N on the O site near the interface of SiO$_{2}$ on Si$_{3}$N$_{4}$, 5.2 Å into the amorphous SiO2 from interface 2, at a site bonded to 2 Si / HSE06 (remark: one site in one model; not converged with the cell's size; this method missed its lab check) / effective correlation energy U_eff at charge state 0 1.94 eV
moly disilicide (space group I4/mmm), interstitial Si / r2SCAN + transition-state theory with r2SCAN vibrations (remark: this method missed its lab check on diffusion in compounds; a lower path may exist) / log10 of the defect diffusion coefficient along the c axis in cm²/s at 300 °C -24.2
alpha-aluminium oxide, Bi substitutional on Al, charge -1, spin 1/2, about C3 symmetry, nucleus: Al with 6 O at 1.88 to 1.99 Å, 3.2 Å from the atom with the most spin / DD-PBE0 on HSE06 geometries (remark: the isotropic part lacks core polarization) / a$_{iso}$(²⁷Al) -1.68 MHz / axial part b of the aluminum-27 hyperfine interaction (A∥ = A$_{iso}$ + 2b) 2.08 MHz
A-type lanthanum(III) oxide, complex of a Hf substitutional on La and interstitial O, charge +2, spin 1/2, about C1 symmetry, nucleus: O with 1 O at 1.44 Å, 1 Hf at 2.27 Å and 3 La at 2.46 to 3.14 Å, part of the defect, 4.08 Å from the atom with the most spin / r2SCAN on HSE06 geometries (remark: in a test radical the isotropic part was over 25% off the all-electron value) / ¹⁷O hyperfine coupling (A$_{xx}$ + A$_{yy}$ + A$_{zz}$)/3 -0.88 MHz / axial component of the ¹⁷O hyperfine tensor, (A∥ − A$_{iso}$)/2 -1.45 MHz
F-43m ZnTe containing 5.6×10²⁰ cm⁻³ of Sb_Te defects (3.12% of Te sites), periodic array of neutral dopants, at the undoped r2SCAN+rVV10 lattice, no spin-orbit coupling / TASK on r2SCAN geometries (remark: not checked against measurements) / rigid-band E$_{V}$ − E$_{F}$ of the undoped host at the same hole density 0.164 eV / D(E$_{F}$) for rigid bands of the pure host at matched hole density 5.1e+21 per eV per cm³
aqueous conversion of [Ni(C3H4N2)3(H2O)3]²⁺ (octahedral, triplet, ligand bound by 3 ring N, protonated at ring N ×3) to [Ni(C3H4N2)3(H2O)2]²⁺ (square pyramidal, triplet, ligand bound by 3 ring N, protonated at ring N ×3), balanced by liquid water; ligand, in any protonation state: imidazole / r2SCAN-D4/SMD//B3LYP-D4 with no outer waters (remark: not checked against measurements) / standard Gibbs free energy change at 25 °C 16.5 kJ/mol
interstitial C at the Σ11 (113)[1$\bar{1}$0] symmetric tilt grain boundary in fluorite CoSi$_{2}$, one solute atom per 0.94 nm² / r2SCAN (remark: not checked against measurements; it's nearly two separate defects in one place; on the faces it's nearly two separate defects; the host has moments that may be an artifact; the fracture surfaces are metastable) / Rice-Wang strengthening energy per solute atom (positive = strengthening, negative = embrittling), solute in its most stable site on either fracture surface -1.43 eV / Δ(2γ_int), solute at its most stable site on either fracture surface -0.24 J/m² / free-surface segregation energy from its most stable form, which pushes one Co off its site into an interstice, in bulk CoSi2 (negative if bound) (solute at its most stable site on either fracture surface) -2.26 eV
4H-carborundum, complex of a Sc substitutional on Si and a vanadium substitutional on Si, on the quasi-cubic site of Si and the quasi-cubic site of Si, net spin 0 μB at charge 0 and 1 μB at charge -1, in a metastable form at charge 0 / r2SCAN (remark: such values missed their lab check) / reorganization energy in charge state 0, from the optimized geometry of charge state -1 0.31 eV / Huang–Rhys factor S for relaxation in charge state 0 from the geometry of charge state -1 3.7 / effective phonon energy at charge 0, 0/-1 configuration coordinate 77 meV / reorganization energy in charge state -1, from the optimized geometry of charge state 0 0.32 eV / Huang–Rhys factor S for relaxation in charge state -1 from the geometry of charge state 0 3.7 / effective phonon energy at charge -1, 0/-1 configuration coordinate 76 meV
baddeleyite-type hafnium dioxide, complex of a S substitutional on O and Li at an interstitial site, charge +1, on the O site with 3 Hf at 2.04 to 2.14 Å / r2SCAN / q$_{Bader}$(O) for one atom 3.9 Å from the defect center (lower of 2 distinct values at this distance) -1.36 e / partial charge q from Bader analysis of one O atom 3.9 Å away from the defect center, the higher in signed value of 2 types there -1.28 e / Bader charge of one O atom 4.0 Å from the defect center -1.33 e / Bader charge of one Hf atom 4.1 Å from the defect center 2.64 e
gallium mononitride, complex of a Be substitutional on Ga and a N-site vacancy, charge 0, C3v symmetry, local vibrational mode: the 3rd highest of 3, in a phonon gap / r2SCAN (remark: its lab check passed, but had no case like this) / wave number within the harmonic approximation 446 1/cm
Be-substituted polar orthorhombic Hf$_{0.5}$Zr$_{0.5}$O$_{2}$ with Be on 3.12% of cation sites and 1.56% of the O sites vacant to compensate it, (111) film at -2% biaxial strain, one quasi-random Zr16Hf15BeO63 cell, lowest unconstrained path found for polarization reversal in 32 formula units / r2SCAN (remark: not checked against measurements) / ferroelectric switching barrier 20.1 meV per formula unit
adsorbate-free MgO(100), band of the symmetric C-H stretch of CH3 bonded to Si (2 modes per cell) at the reacting site after the step SiMe3(NMe2) → SiMe3* + NMe2*, 1.4 nm² cell / r2SCAN+rVV10 (remark: such values missed their lab check in r2SCAN+rVV10; the product may have lower forms) / intensity-weighted average harmonic wavenumber 3003 1/cm / anharmonic wavenumber estimated from a Morse potential 2874 1/cm / harmonic vibrational frequency upon H-to-D isotopic substitution 2159 1/cm
V_O + S near the HfO$_{2}$/Si(001) interface, 0.3 Å into the amorphous HfO2 from interface 1, the upper (001) face of Si against HfO2 / r2SCAN (remark: one site in one model; one charge is only metastable; the same calculation in HSE06 missed its lab check) / ε(+1/0) − E$_{VBM}$, Si -0.12 eV
zinc-blende SiGe (space group F$\bar{4}$3m), Co at an interstitial site, an ordered alloy, charge +1, spin 1, about Td symmetry, nucleus: Si with 4 Ge at 2.40 Å, 4.61 Å from the atom with the most spin, mean of 12 alike / HSE06 / net spin within the atom's Voronoi cell 0.006 electrons / s-orbital spin population in the atom's PAW sphere 0.001 electrons / p-projected spin magnetization within the atom's PAW sphere 0.003 electrons
Mo(110)-(2×1)-O (θ = 1/2, 3-fold hollow sites), Hf atom (in C9H24HfN3; bonded to 3 N, and to 2 O of the surface) of reacted Hf(NEtMe)4 (split into C9H24HfN3 (on Mo and O) and C3H8N (on Mo)), coverage 0.55 per nm² / PBEsol ΔSCF on r2SCAN+rVV10 geometries (remark: not checked against measurements; other products may be lower; less sure for a transition metal in a compound) / core-level Hf 4f7/2 binding-energy shift (relative to Hf bonded to 4 N in gaseous Hf(NEtMe)4, after adding the adsorbate-free surface's work function) 0.60 eV
MoO$_{2}$Cl$_{2}$ on an a-Ta$_{2}$O$_{5}$ surface with an OH density of 4.7 nm⁻², coverage 0.79 per nm², intact / r2SCAN+rVV10 (remark: not checked against measurements; distant slab atoms move, so it may depend on the cell's size; one small patch, and a learned potential made the glass; the surface is metastable, as it has a lower form) / adsorbate binding energy E$_{b}$ (more negative = stronger binding) -1.59 eV
F on O's site in amorphous In-Ga-Zn oxide (In:Ga:Zn = 1:4:1), at an O site originally bonded to Ga at 1.83 Å, Ga at 1.87 Å, Ga at 1.97 Å / DD-PBE0 (remark: a learned potential made the glass; not checked against measurements; one site in one model) / Fermi level, counted upwards from the conduction band minimum, at which the ion takes two electrons and parts into a neutral O vacancy and a distant ion (charge +1) -0.05 eV
an O vacancy near the interface of amorphous SiO2 on monolayer MoS2, 4.0 Å into the amorphous SiO2 from interface 2, at a site bonded to 2 Si, Fermi level at the VBM of monolayer MoS2, against O2 molecules / HISS (remark: one site in one model; not checked against measurements) / formation energy of the defect with charge q = +2 6.57 eV / formation energy of the defect with charge q = +1 6.45 eV / formation energy of the defect with charge q = 0 6.03 eV
bare Pd(111), ordered monolayer of the thiol C8H18S (R-SH → RS* + ½ H2, R = octyl), 5.09 molecules per nm², 1 per cell / rev-vdW-DF2 (remark: this kind of calculation missed its lab check; r2SCAN+rVV10's magnetism here may be an artefact) / monolayer thickness (top atom of the uncoated surface to top atom of the molecules, excluding H) 10.7 Å
C substituting for Si at the coincidence interface of C54 TiSi$_{2}$(001) with Ta-terminated WC-type TaN(0001), one solute atom per 1.38 nm², matched at 7:19 surface cells, rotated by 4.2°, TaN strained by -1.2% and -1.8%, with a the shortest axis and c the longest / r2SCAN (remark: not checked against measurements; an idealized interface, with no sites tried inside the TaN; the host has moments that may be an artifact) / segregation energy from its most stable form, off the lattice sites beside an empty Si site, in bulk TiSi2 (negative if bound) (most stable site) -2.12 eV
amorphous Ga-Zn oxide (Ga:Zn = 1:5), Zn atom (bonded to 4 O; 3.91 Å from the defect) (the higher in coupling of 2 such) at an O vacancy holding two H (charge +2; as one H on metal and a hydroxyl; the missing O was bonded to 4 Zn; nearest metals Zn at 1.9 Å, Zn at 2.0 Å, Zn at 2.4 Å, Zn at 2.7 Å and Zn at 3.5 Å) / LAK on r2SCAN geometries (remark: such values missed their lab check; a learned potential made the glass) / nuclear quadrupole coupling constant C_Q of ⁶⁷Zn 33.6 MHz
gas-phase dissociative ionization e⁻ + V(NtBu)H3 → VH3⁺ (rearranged) + NtBu + 2 e⁻ / CCSD(T)//ωB97X-D3(BJ) (remark: not checked against measurements; a large triples correction) / thermodynamic threshold energy at 0 K 11.89 eV
bare Ir(111), band of the symmetric Mo-F stretch of F bonded to Mo (one mode per cell) at the reacting site after the step MoF6 → MoF5* + F*, 1.0 nm² cell / r2SCAN+rVV10 (remark: the product may have lower forms) / mean bond length ⟨r⟩ of the stretching bonds 1.839 Å / Cartesian spring constant between the bonded atoms along the internuclear axis 25.4 eV/Å²
non-crystalline In-Zn oxide of metal composition In:Zn = 1:5, O atom (bonded to 2 In and 2 Zn; 2.84 Å from the defect) at an O vacancy (charge 0; the missing O was bonded to 2 In and 2 Zn; nearest metals In at 1.2 Å, Zn at 2.0 Å, In at 2.5 Å, Zn at 2.7 Å and Zn at 3.6 Å) / LAK on r2SCAN geometries (remark: such values missed their lab check; a learned potential made the glass) / ¹⁷O QCC (C_Q) -3.05 MHz